Simulation summary

Calculations on an isolated pair of neutral Ru and I atoms (lowest electronic state found, head-on collision, by centre-of-mass energy) with scalar-relativistic PBE0 (remark: not checked against measurements) yield a r_min(E = 1 eV) of 1.960 Å, a r_min(E = 3 eV) of 1.880 Å, a r_min(E = 10 eV) of 1.715 Å, a r_min(E = 30 eV) of 1.502 Å, a r_min(E = 100 eV) of 1.230 Å and a r_min(E = 300 eV) of 0.973 Å.

With scalar-relativistic LDA, we obtain for an isolated pair of neutral P and Lu atoms (lowest electronic state found, head-on collision, by centre-of-mass energy) (remark: not checked against measurements) a r_min(E = 1 eV) of 1.738 Å, a r_min(E = 3 eV) of 1.670 Å, a r_min(E = 10 eV) of 1.510 Å, a r_min(E = 30 eV) of 1.288 Å, a r_min(E = 100 eV) of 1.032 Å and a r_min(E = 300 eV) of 0.795 Å.